DFT results

Al3 Ga5 N7 P1 (Cm, #8) by HSE => calculated widest gap near the Fermi level 0.925 eV, calculated gap between filled and empty levels 0.925 eV
CaSc2O4 (I41/amd), Se substituting for O, 1 in 16 by DFT-LDA => calculated widest gap near the Fermi level 2.517 eV, calculated gap between filled and empty levels 2.517 eV
cesium potassium iridium hydride Cs2KIrH6 (Fm-3m, #225), neutral potassium on the cesium site, 40-atom cell by vdW-DF2 => calculated widest gap near the Fermi level 2.317 eV, calculated gap between filled and empty levels 2.317 eV
Ag2Ga2STe3 (C2), P substituting for Te (site 1 of 2), 1 in 12 by HISS => calculated widest gap near the Fermi level 0.932 eV, calculated gap between filled and empty levels 0.685 eV, net spin moment of the cell 1 μB, largest spin moment on one atom 0.359 μB